Within r2SCAN, the (101) surface of Ca2PtN2 in Immm is found to have a surface energy per unit area of 0.90 J/m².
VW2O8(110) surface in C2/m was studied in r2SCAN+rVV10 (remark: perhaps lowered by a distortion), where its surface energy per unit area equals 0.43 J/m².
tetragonal dizinc titanate(001) surface was studied in r2SCAN, where its surface energy per unit area equals 1.07 J/m².
Within r2SCAN+U, ferric antimonate in Cmmm is found to have a bulk modulus of 203 GPa.
Ni_i in Cu6Zn3Sn3Se4S8 in Cm was studied in r2SCAN, against HSE06's band edges, where its donor level below the CBM equals 0.45 eV and its deepest defect level measured from the nearest band edge equals 0.45 eV.
Within r2SCAN, gadolinium hafnate(211) surface in Fd-3m is found to have a surface energy per unit area of 1.87 J/m².
Cr2B3 in Cmcm was studied in PBEsol, where its heat of formation equals -0.48 eV per atom.
Within r2SCAN, Bi15V16SbO64 in I-4m2 is found to have a heat of formation of -2.11 eV per atom.
The (312) surface of TaW4 in I4/m was studied in r2SCAN, where its work function Φ equals 4.20 eV.
Ca2Pd4Ga3(021) surface in Cmce was studied in r2SCAN, where its surface energy per unit area equals 1.07 J/m².
Within r2SCAN, antimony dissolved at low concentration in Zr8C3N4 in C2/m is found to have a Sb solution energy E_sol of 4.42 eV, a heat of solution of antimony at its solubility limit of 6.10 eV and a change in crystal volume on incorporating a single antimony impurity of 24.2 Å^3.
Cu3Ag in P4/nmm (no spin) was studied in r2SCAN, where its heat of formation equals 0.06 eV per atom.
BaSr2I6 in C2/c was studied in HSE06, where its computed minimum direct band gap equals 4.98 eV and its computed Eg (with SOC) equals 4.71 eV.
CdTi2O5 in Cmcm was studied in HSE06, where its minimum vertical separation between the two lowest conduction bands near the CBM (HSE06, up to 5 eV) equals 0.12 eV.
Within r2SCAN+rVV10, BiSb3 in R-3m is found to have a computed band-gap energy of 0.00 eV.
PtTe in R-3m was studied in r2SCAN+D4, where its shear modulus equals 28 GPa and its Young modulus equals 73 GPa.
Mg2Ni3Si Laves phase(01-12) surface (no spin) was studied in r2SCAN+rVV10, where its surface energy per unit area equals 2.08 J/m².
CdGa2GeN4 in I-42m was studied in G0W0 with spin-orbit coupling, where its computed band-gap energy equals 2.59 eV.
Experimentally, TiAl (γ, P4/mmm) has a shear modulus of 70.1 GPa and a Young's modulus of 185 GPa (298 K). gamma-titanium monoaluminide in P4/mmm was studied in r2SCAN, where its shear modulus equals 76 GPa and its Young modulus equals 187 GPa.
Within r2SCAN, Nb36Ga17C18P in P-6m2 is found to have a shear modulus of 109 GPa and a Young modulus of 275 GPa.
Within r2SCAN, Ta2NbC3 in Immm is found to have a surface formation energy of the most favourable termination of the easiest face at the C-rich extreme of 1.68 J/m² and an electron work function for the energetically most favorable surface orientation and termination in the carbon-rich limit of 3.59 eV.
Bi3Ta12NbO36 in P1 was studied in r2SCAN, where its computed band-gap energy equals 0.96 eV.
Within r2SCAN, YIrAl in Pnma is found to have an average volume per atom of 19.1 Å3/atom.
Ga2SbP in P-4m2 was studied in HSE06, where its net magnetic moment μ equals 0.00 μB per atom.